## CuP₂Se (Pbca, no. 61)
r2SCAN+rVV10 results
hole effective mass along c: 0.48 mₑ
hole effective mass along a: 0.80 mₑ
m_h* along b: 2.4 mₑ

## saltonseaite (K₃NaMnCl₆)
r2SCAN+U+rVV10 results
valence-band hole effective mass within the ab plane: 5.2 mₑ
hole effective mass along c: 6.0 mₑ

## Cu₃MnV₄O₁₄ (P1, no. 1)
r2SCAN+U results
hole effective mass along a direction 10° from [11̄0]: 13 mₑ
valence-band hole effective mass at an angle of 11° to the reciprocal axis c*: 33 mₑ

## TaWO₅ (C2/c, no. 15)
r2SCAN+U results
hole effective mass along c: 1.4 mₑ
m_h* along b: 5.0 mₑ

## RbAgTe (P63/mmc)
r2SCAN+rVV10 results
valence-band hole effective mass within the ab plane: 0.25 mₑ
hole effective mass along c: 3.7 mₑ

## NiFe2Br8 (C2/m)
r2SCAN+U+rVV10 results
m_h* along b: 4.3 mₑ
hole effective mass at 31 degrees from the crystallographic c direction: 5.7 mₑ
hole effective mass along a direction 7° from [101]: 8.6 mₑ

## Co₂InSnO₆ (R3, no. 146)
r2SCAN+U results
valence-band hole effective mass within the ab plane: 3.7 mₑ
hole effective mass along c: 3.9 mₑ

## NaLi₂AsSe₄ (I4̄2m, no. 121)
r2SCAN+rVV10 results
valence-band hole effective mass within the ab plane: 1.7 mₑ
hole effective mass along c: 1.3 mₑ

## TmHI₂ (R3m, no. 160)
r2SCAN+rVV10 results
valence-band hole effective mass within the ab plane: 1.3 mₑ
hole effective mass along c: 0.72 mₑ

## Li2TlAsBr6 (R-3)
r2SCAN+rVV10 results
valence-band hole effective mass within the ab plane: 0.65 mₑ
hole effective mass along c: 0.47 mₑ

## BaAg₂MnV₂O₈ (P3̄, no. 147)
r2SCAN+U results
valence-band hole effective mass within the ab plane: 9.7 mₑ
hole effective mass along c: 13 mₑ

## Rb₂PaOCl₅ (I4mm, no. 107)
r2SCAN+rVV10 results
valence-band hole effective mass within the ab plane: 12 mₑ
hole effective mass along c: 5.3 mₑ